Computed values

Crystal  Symmetry  Theory  Enthalpy of formation [eV per atom]
Ca2AgGa  Fm-3m  DFT (r2SCAN)  -0.4
Pd8InGe2  Immm  DFT (r2SCAN)  -0.5
GaSn5Te6  C2/m  r2SCAN+rVV10  -0.3
V4MoFe3  Pmmm  DFT (r2SCAN)  -0.1
Ho5Au2Bi  I4/mcm  DFT (r2SCAN)  -0.8
U4Al7Si5  I4/mmm  DFT (r2SCAN)  -0.3
KNa2Sb  Fm-3m  r2SCAN+rVV10  -0.6
Ba2Pt2Ga3Sn  Cm  DFT (r2SCAN)  -0.8
SrLaAgTe3  Cmcm  r2SCAN+rVV10  -1.5
Ag2As3  C2/m  DFT (r2SCAN)  0.1
K3NaTe2O8  P-3m1  DFT (r2SCAN)  -1.5
V5Mo4Ru  P4/mmm  DFT (r2SCAN)  -0.2